DFT results

Formula	Space group	System	Functional	Result
orthorhombic IrSi	-	-	PBEsol	near-Fermi-level density of states (DOS, window half-width ≈ 0.4 eV) 0.391 states/eV per atom
tetragonal RhIrMo$_2$	P4/mmm	-	revTPSS	near-Fermi-level density of states (DOS, window half-width ≈ 0.4 eV) 0.619 states/eV per atom
hexagonal NbZrHfN$_3$	P-6m2	-	r2SCAN	near-Fermi-level density of states (DOS, window half-width ≈ 0.4 eV) 0.354 states/eV per atom
monoclinic PtNbS$_3$Se	Pm	-	HSE06+D3(BJ)	near-Fermi-level density of states (DOS, window half-width ≈ 0.4 eV) 0.235 states/eV per atom
rhombohedral CoSc$_6$O$_{12}$	R-3	-	PBEsol	near-Fermi-level density of states (DOS, window half-width ≈ 0.4 eV) 0.499 states/eV per atom; spin polarisation near the Fermi level -49.90 %; maximum local spin moment 1.541 μ_B
tetragonal Ga$_2$AuLa$_3$	P4/mmm	-	HISS	near-Fermi-level density of states (DOS, window half-width ≈ 0.4 eV) 0.616 states/eV per atom
monoclinic AuRhFe$_2$	C2/m	-	optB86b-vdW	near-Fermi-level density of states (DOS, window half-width ≈ 0.4 eV) 0.879 states/eV per atom; spin polarisation near the Fermi level -40.50 %; maximum local spin moment 2.896 μ_B
tetragonal V$_3$Ta$_2$HfC$_6$	P4mm	-	PBEsol	near-Fermi-level density of states (DOS, window half-width ≈ 0.4 eV) 0.510 states/eV per atom; Hill shear modulus 210.1 GPa; Young's modulus (Voigt–Reuss–Hill average) 512.1 GPa; single-crystal elastic constant C11 581.7 GPa; single-crystal elastic constant C12 214.1 GPa; single-crystal elastic constant C13 119.8 GPa
Y10PN	P2/m	+3% biaxial strain in the (001) plane	AM05	near-Fermi-level density of states (DOS, window half-width ≈ 0.4 eV) 1.392 states/eV per atom
orthorhombic Al$_9$NbTa$_2$	Fmmm	-	optB88-vdW	near-Fermi-level density of states (DOS, window half-width ≈ 0.4 eV) 0.183 states/eV per atom
tetragonal ZnPt$_3$Nb$_2$	P4/mmm	-	r²SCAN+SOC	near-Fermi-level density of states (DOS, window half-width ≈ 0.4 eV) 0.441 states/eV per atom
tetragonal YLaMg	I4mm	-	LDA	near-Fermi-level density of states (DOS, window half-width ≈ 0.4 eV) 1.184 states/eV per atom